DFT results

VMnKF6 in P312
functional: PBEsol
formation energy per atom: -2.62 eV atom⁻¹

GaMo2C MAX phase in P63/mmc, -0.8% uniaxial strain along [0001]
functional: PBEsol
near-Fermi-level density of states (DOS, window half-width ≈ 0.2 eV): 0.558 states/eV per atom
E_strained − E_unstrained: 0.335 meV per atom
applied uniaxial stress (σ > 0 for tension): -1.187 GPa